DFT results

Within DD-RSH-CAM, interstitial N in zinc-blende GaSb (space group F-43m) is found to have a minimum N–Ga interatomic distance in charge state 0 of 1.87 Å and a minimum N–Ga interatomic distance in charge state -1 of 1.85 Å.